| Crystal | Symmetry | Case | Theory | Remark | Result | observed |
|---|---|---|---|---|---|---|
| TiYAl2O6 (titanium yttrium aluminum oxide) | P-3m1, trigonal | - | GGA-PBEsol | - | magnetic moment per atom 0.10 μ_B/atom | - |
| Al3PAs2 | P3m1, trigonal | -2.4% biaxial strain in the (0001) plane | PET-OMAD-S (machine-learned potential) | - | average volume per atom 21.3 Å^3/atom | - |
| TlGaSTe | Fmmm, orthorhombic | at 1 GPa | HSE03 | - | calculated band gap 0.00 eV | - |
| zinc-blende CdSe | F-43m | - | GGA-PBEsol | - | calculated lowest direct bandgap 0.445 eV | band gap 1.67 eV (zincblende) |
| intermetallic Mn2Fe3Ni7 | Fmmm, orthorhombic | +0.5% biaxial strain in the (001) plane | GGA-PBEsol | - | electronic density of states near the Fermi level (within about 0.4 eV) 1.137 states/eV per atom; degree of spin polarisation around EF -5.95 %; max. atomic spin moment ms 2.773 μB; strain-induced change in total energy 0.656 meV/atom; mean in-plane normal stress in the tension-positive convention 1.956 GPa | - |
| ZnCdCuO3 (zinc cadmium copper oxide) | P4mm, tetragonal | - | HSE03 | doubtful: a missing or small moment may come from starting with too little spin, or none | magnetic moment per atom 0.00 μ_B/atom | - |
| TaNbV2N4 | Pm | +0.75% uniaxial strain along [100] | GGA-PBE | - | electronic density of states near the Fermi level (within about 0.4 eV) 0.171 states/eV per atom; strain-induced change in total energy 0.897 meV/atom; σ_uniaxial (tensile > 0) 4.075 GPa | - |
| Cu2SiO4 | I-42m | - | PBEsol+U | not the ground state | magnetic moment per atom 0.29 μ_B/atom | - |